When SiHN(CH3)2/TiSi(210) (Si termination, lattice parameters b < c < a) is calculated with optB88-vdW//rev-vdW-DF2 (remark: the same calculation in rev-vdW-DF2 missed its lab check), the formation energy relative to CH4(g), NH3(g), SiH4(g) and H2(g) is 0.32 eV.
We ran r2SCAN on r2SCAN+rVV10 geometries on a Br atom (bonded to 3 Ru of the surface) of adsorbed atomic Br on Ru(0001), with a quarter layer of O in hcp hollows (2×2) (coverage 0.99 per nm²) and found that its initial-state Bader charge of Br (no core hole) is -0.29 e, its Bader charge on Br in the core-hole state, including the charge of the hole is 0.08 e and its increase in the adsorbate's Bader electron population with the core hole (an overestimate of the charge transfer) is 0.63.
We ran HISS on a copper-on-gallium substitution (Cu_Ga) in beta-Ga2O3 (space group C2/m, monoclinic) (6-coordinate Ga site, mean Ga–O bond length 2.00 Å, spin-only moments 3 μB (charge +1) and 2 μB (charge 0)) (remark: such values missed their lab check) and found that its E_em for electron capture at q = +1 (vertical, if radiative) is 3.29 eV.
When the θ-CuAl2 (101)[010] symmetric tilt grain boundary with Mn replacing Al (1.08 at/nm² of solute) is calculated with PBEsol + Landauer transport (remark: the same calculation in r2SCAN missed its lab check on pure metals' clean boundaries; a lower structure of the clean boundary exists; what a magnetic solute adds depends strongly on the functional; may not be converged), the added area-specific resistance vs. the undoped boundary is 0.059 fΩ m², the areal resistance is 0.697 fΩ m², the mean electron reflection probability is 41.3 % and the areal Landauer conductance is 0.5932 ×10¹⁵ S/m².
We ran r2SCAN+rVV10 on the reaction WF5* + H2 → WHF4* + HF on a-Si3N4 with chemisorbed WF5 (NH2: 4.3 nm⁻², NH: 4.3 nm⁻², formed via N-H* + WF6 → N-WF5* + HF) (slab cell with a surface area of 1.16 nm²) (remark: one patch of a glass that a learned potential made; the precursor's own reaction is doubtful; the slab has a lower form) and found that its q_Bader of the reacting N atom at the transition state is -1.45 e, its q_Bader of the reacting W atom at the transition state is 3.25 e and its q_Bader of the reacting F atom at the transition state is -0.65 e.
When a cobalt-on-silicon substitution (Co_Si) in 4H-SiC (4H structure, defect on Si_h with net charge -2 and 3 unpaired electrons) is calculated with HSE06 (partly with r2SCAN force constants) + T-matrix (remark: not checked against measurements; the defect's scattering is probably a little low; a weak resonance can come from the cell's size; leaves out scattering by the defect's spin or reorientation; from a small supercell, whose images affect the defect strongly), the phonon-scattering resonance frequency f_res is 5.8 THz.
When the etch step (*O)SiF3 + ClF3(g) → *OClF2 + SiF4(g) (ClF3 breaking the last Si-O back bond; once the site has reacted with 1 HF) on amorphous SiO2 with 4.1 F per nm² (at the Si that starts bonded to F at 1.56, F at 1.57, F at 1.57 and O at 1.61 Å, whose 1.61 Å bond breaks, 1.45 nm² cell) is calculated with r2SCAN+rVV10 (remark: not checked against measurements; one patch of a glass that a learned potential made; one site of one small amorphous model; other bonds change too; the surface is metastable, as it has a lower form), the ΣE(isolated products) − ΣE(isolated reactants) is -0.01 eV and the final-state energy relative to the separated reactants (products still adsorbed) is -0.42 eV.
When oxygen vacancy in Pt(111)/amorphous SiO2/Pt(111) capacitor stack (interface #1, 5.8 Å from the electrode's outermost atomic layer, in amorphous SiO2, CN = 2 (Si), 9.9×10¹³/cm²) is calculated with HSE06 (remark: one site in one model; includes a wider rearrangement of the stack; run without spin; not checked against measurements), the defect formation energy for electrons exchanged with the electrode Fermi level, with respect to O2 molecules is 5.44 eV, the energy change on transferring O from this site to an interstitial site within the gate metal (negative if favorable) is 6.12 eV and the segregation energy of this site's O to the nearer interface (negative = segregation favored) is 4.03 eV.
We ran RPBE ΔSCF on r2SCAN+rVV10 geometries on a surface Al atom (bonded to 6 Ni and 4 Al, and to Ni of the adsorbate; level with the adsorbate-free surface's top heavy atom; one of 2 alike) beside intact adsorbed Ni(CO)4 on clean NiAl(110) surface (coverage = 1.08/nm2) (remark: its lab check passed, but had no case like this; partly dissociated, with a bond stretched by over 18%; at best metastable, as a reacted form is lower) and found that its Al 2p3/2 CLS relative to the substrate component is 0.18 eV.
We ran PBE0-D3(BJ)/SMD//B3LYP-D4 on the aqueous cleavage of the Si-O bond of Si((CH2)3NH2)(OH)2-OSiH3 (a cluster model of a low-k film or a silane's monolayer) by F⁻ (3 additional explicit H₂O, etchant at 1 mol L⁻¹, associative reaction path) (remark: this method missed its lab check) and found that its Δ‡G at 25 °C (greatest increase from the reactants or any preceding local minimum) is 79.7 kJ/mol and its log10 k (Eyring, per bond, k in s⁻¹, 25 °C, 1 M etchant) is -1.2.
When an adlayer of SiH3 on Rh(211) (1.07 nm² cell) is calculated with rev-vdW-DF2, the WF at 2.8 per nm² is 5.00 eV and the adsorbate Bader charge, averaged over the adlayer, at 2.8 adsorbates/nm² is 0.56 e.
When the gas-phase ion-pair formation e⁻ + ZnEt(nPr) → ZnEt⁻ + nPr⁺ (rearranged) + e⁻ is calculated with CCSD(T)//ωB97X-D3(BJ) (remark: not checked against measurements), the 0 K thermochemical threshold energy is 9.45 eV.
When the reaction HN(CH3)2* → N(CH3)2* + H* on Si-terminated hexagonal MoSi2(10-11) is calculated with harmonic transition-state theory on optB88-vdW//rev-vdW-DF2 (remark: the same calculation in rev-vdW-DF2 missed its lab check on barriers), the log10 of the forward rate constant in s⁻¹ at 200 °C is 5.6, the log10 of the forward rate constant in s⁻¹ at 300 °C is 7.0, the log10 of the forward rate constant in s⁻¹ at 400 °C is 7.9, the common logarithm of the rate constant of the back reaction in s⁻¹ per site, at 300 °C and unit coverages is 3.9 and the log10 of the reactive sticking coefficient at 300 °C is -0.2.
We ran PBEsol (partly with r2SCAN force constants) + T-matrix and Boltzmann transport on an antimony-on-beryllium substitution (Sb_Be) in bromellite (BeO) (defects of charge +1 at 1 × 10²⁰ cm⁻³, no scattering by free electrons or holes) (remark: the same calculation in r2SCAN missed its lab check on dopants that give free carriers; the defect's scattering is probably a little low) and found that its κ_L (⊥ c, 300 K) is 111 W/(m·K) and its κ_ph(300 K) along c is 122 W/(m·K).
When the scission of the B–O bond in the borosilicate glass model cluster B(OH)2-OSi(OH)3 by aqueous HF2⁻ (3 additional explicit H₂O, etchant at 1 mol L⁻¹, associative reaction path) is calculated with ωB97M-V/SMD//B3LYP-D4 (remark: this method missed its lab check), the electronic energy ΔE of the product complex referenced to the free reactants is -65.7 kJ/mol.
When the surface reaction MoO2Cl2* + H* ⟶ MoO2Cl* + HCl* on the Mo(110) slab is calculated with harmonic transition-state theory on optB88-vdW//rev-vdW-DF2 (remark: the same calculation in rev-vdW-DF2 missed its lab check on barriers; probably too high; only an estimate, as no saddle converged), the log10 k_fwd (s⁻¹ per site, unit coverages) at 200 °C is -11.3, the log10 k_fwd (s⁻¹ per site, unit coverages) at 300 °C is -6.7, the log10 k_fwd (s⁻¹ per site, unit coverages) at 400 °C is -3.5 and the common logarithm of the rate constant of the back reaction in s⁻¹ per site, at 300 °C and unit coverages is 9.7.
We ran r2SCAN with semicore states on an In atom (bonded to 5 O at 2.07 to 2.15 Å) in In-Ga-Zn oxide (amorphous, 3:1:1 metal atomic ratio) (no defects, quench #4) (remark: such values missed their lab check, which had only other elements; a learned potential made the glass) and found that its indium-115 quadrupolar coupling C_Q is 216 MHz.
When thermal ALD of TiSi2 on Si-terminated C54-TiSi2(111) from TiF4, then SiHCl3, then H2 (doses: 10 Pa for 2 s then 100 Pa for 10 s then 100 Pa for 10 s, with 5 s purges) is calculated with a mean-field microkinetic model on rev-vdW-DF2 (worse than guessing on published processes) (remark: this model missed its lab check; some by-products' volatility is assumed; saturation is unsure, as dense layers rebuild the surface; etching; that may be false, as this functional puts deposition too far uphill; the amount may depend on the film's assumed reach), the net per-cycle Si growth at 200 °C is -0.71 atoms/nm², the net per-cycle Ti growth at 200 °C is -0.36 atoms/nm², the net per-cycle Si growth at 300 °C is -10 atoms/nm², the net per-cycle Ti growth at 300 °C is -5.0 atoms/nm², the net per-cycle Si growth at 400 °C is -10 atoms/nm² and the net per-cycle Ti growth at 400 °C is -5.0 atoms/nm².
When gaseous WPhF5⁺ (doublet, rearranged, cation of: pentafluoro(phenyl)tungsten) is calculated with ωB97X-D3(BJ), the E_ZPE is 2.821 eV.
When Ce-substituted Hf0.5Zr0.5O2 with the tetragonal P42/nmc structure and an Ce cation fraction of 6.25% (epitaxially strained to the (001) plane of the polar phase at 0% biaxial strain, in its own lowest-energy orientation, single Hf15Zr15Ce2O64 SQS) is calculated with r2SCAN+rVV10, the average transverse effective charge Z*_T of Ce is 5.38 e, the average transverse effective charge Z*_T of Hf is 5.33 e, the average transverse effective charge Z*_T of Zr is 5.41 e and the average transverse effective charge Z*_T of O is -2.69 e.
When gaseous Cu(CNMe) (name: (methyl isocyanide)copper) is calculated with B2GP-PLYP-D3(BJ)//ωB97X-D3(BJ) (remark: not checked against measurements), the first vertical ionization energy is 5.45 eV, the adiabatic ionisation potential (AIP) is 5.43 eV, the AEA to a weakly bound anionic complex of fragments is 0.75 eV and the vertical detachment energy (VDE) of the anion as a loosely bound fragment complex is 1.51 eV.
When the gas-phase reaction Al(acac)(CH3)2 → Al(CH3)2 + acac (acac: acetylacetonate) is calculated with a collision-limit estimate on r2SCAN-D4//PBE0-D3(BJ) with Lindemann falloff (remark: not checked against measurements), the log10 of the upper-bound first-order rate constant (s⁻¹) at 300 °C under 100 Pa of N2 is -30.3.
When the gas-phase dissociation CHCl2I → CHCl2 + I is calculated with PBE0-D3(BJ)//ωB97X-D3(BJ) (remark: not checked against measurements), the bond dissociation energy (BDE) at 0 K is 1.80 eV.
We ran r2SCAN on an O atom (bonded to 1 In, 1 Ga and 1 Zn; 2.83 Å from the defect) at an O vacancy (charge +2; the missing O was bonded to 3 In; nearest metals In at 2.2 Å, In at 2.3 Å, In at 2.4 Å, Zn at 2.8 Å and Ga at 3.4 Å) in amorphous InGaZnO4 (cooled at 3 K/ps) (remark: such values missed their lab check; a learned potential made the glass; includes a lasting rearrangement of the glass) and found that its C_Q (e²qQ/h) of ¹⁷O is 6.04 MHz and its quadrupole asymmetry parameter η is 0.87.
We ran scalar-relativistic LDA on an isolated pair of neutral Sc and Sr atoms (lowest electronic state found, relative to the separate atoms) (remark: not checked against measurements) and found that its interatomic potential energy U(r) at r = 0.6 Å is 809.7 eV, its interatomic potential energy U(r) at r = 0.7 Å is 501.0 eV, its interatomic potential energy U(r) at r = 0.8 Å is 317.3 eV, its interatomic potential energy U(r) at r = 0.9 Å is 202.0 eV, its interatomic potential energy U(r) at r = 1 Å is 131.6 eV and its interatomic potential energy U(r) at r = 1.1 Å is 87.87 eV.
When interstitial carbon (C_i) in m-ZrO2 (charge +1, spin 1/2, about C1 symmetry, nucleus: Zr with 7 O at 2.08 to 2.24 Å and 1 C at 2.39 Å, 2.39 Å from the atom with the most spin) is calculated with PBEsol on HSE06 geometries (remark: this charge is never the stable one; the isotropic part lacks core polarization), the ⁹¹Zr anisotropic hyperfine coupling constant b (A∥ = a + 2b) is -6.30 MHz.
We ran scalar-relativistic ωB97M-V on a pair of neutral B and Ag atoms in vacuum (lowest potential curve found, separated-atom asymptote set to zero) (remark: not checked against measurements) and found that its interatomic potential energy U(r) at r = 1.5 Å is 1.545 eV, its interatomic potential energy U(r) at r = 1.6 Å is 0.142 eV and its interatomic potential energy U(r) at r = 1.8 Å is -1.301 eV.
When gaseous GeH2Et2 (name: diethylgermane) is calculated with ωB97X-D3(BJ), the centre-to-ligand Ge–H distance is 1.545 angstrom, the centre-to-ligand Ge–C distance is 1.957 angstrom, the θ(C–Ge–C) is 110 deg, the min ∠C-Ge-H is 109 deg, the largest ∠C–Ge–H is 110 deg and the θ(H–Ge–H) is 108 deg.
When adsorbed TaI4 on Al-terminated Al3Ta(110) is calculated with optB88-vdW//rev-vdW-DF2 (remark: the same calculation in rev-vdW-DF2 missed its lab check), the chemisorption or physisorption energy (negative if bound) is -3.50 eV and the ΔE_f (vs. Ta(s), HI(g), H2(g)) is -5.85 eV.
When an O atom (neighbours Ga at 2.01 Å (which has 5 O), In at 2.18 Å (6 O), In at 2.18 Å (5 O), In at 2.19 Å (6 O); 3.07 Å from the defect) at an O vacancy (charge +2; the missing O was bonded to 3 In and 1 Ga; nearest metals Ga at 1.9 Å, In at 2.3 Å, In at 2.5 Å, In at 2.5 Å and In at 3.4 Å) in amorphous oxide of In and Ga in the atomic ratio 3:1 (1 eV broadening applied, energy calibrant: measured ZnO peak) is calculated with r2SCAN with half a core hole (remark: not checked against measurements; a learned potential made the glass; includes a lasting rearrangement of the glass), the σ_peak (O K-edge absorption, 1st of 2 peaks) is 1.30 Mb and the O K-edge XANES peak height (absolute cross section, 2nd of 2 peaks) is 1.04 Mb.
When orthorhombic LuPt intermetallic (space group Pnma, orthorhombic) (relaxed using the r2SCAN functional, b the shortest axis and a the longest) is calculated with PBEsol + Boltzmann transport with a constant relaxation time (remark: the same calculation in r2SCAN missed its lab check on Hall coefficients for a constant mean free path; a component's sign depends on the scattering that is assumed), the ordinary R_H at 295 K (H ∥ a, low-field limit, negative if electron-like) is 0.653 ×10⁻¹⁰ m³/C, the low-field ordinary Hall constant at 295 K for a field applied along the b direction (positive if hole-like) is 1.31 ×10⁻¹⁰ m³/C, the initial slope dρ_H/dB of the ordinary Hall resistivity at 295 K for B ∥ c (negative if electron-like) is 1.65 ×10⁻¹⁰ m³/C and the orientationally averaged weak-field ordinary Hall coefficient at 295 K is 1.20 ×10⁻¹⁰ m³/C.
We ran HSE06 on r2SCAN geometries on an In atom (bonded to 5 O; 3.83 Å from the defect) at an O vacancy (charge +2; the missing O was bonded to 2 In and 1 Ga; nearest metals In at 2.2 Å, Ga at 2.7 Å, Zn at 2.7 Å, In at 2.7 Å and Zn at 3.0 Å) in amorphous In-Ga-Zn oxide (In:Ga:Zn = 2:1:1) (remark: such values missed their lab check, which had only other elements; a learned potential made the glass) and found that its indium-115 quadrupolar coupling C_Q is -310 MHz.